Calculations on MgRh2Sn2 in P-3m1, trigonal with r2SCAN meta-GGA yield a volumetric mass density of 8.36 g cm⁻³, a formation energy with respect to competing phases of 5 meV per atom, a cohesion energy of 4.36 eV/atom and a density of states at the Fermi energy of 0.40 per eV per atom.
With r2SCAN+rVV10, we obtain for Ta4AsSe in P4mm, tetragonal a volumetric mass density of 13.34 g cm⁻³, a cohesion energy of 7.01 eV/atom and a density of states at the Fermi energy of 0.34 per eV per atom.